rev-vdW-DF2 run on clean (111) surface of aluminum, band of the C-C stretch of CH bonded to two C (the 2nd highest in wavenumber of 4 such; 2 modes per cell) at the reacting site after the step RuCp2 → Ru(C5H5)* + C5H5*, 1.1 nm² supercell (remark: such values missed their lab check in r2SCAN+rVV10; the product may have lower forms) finished: intensity-weighted band center in the harmonic approximation = 1337 cm^-1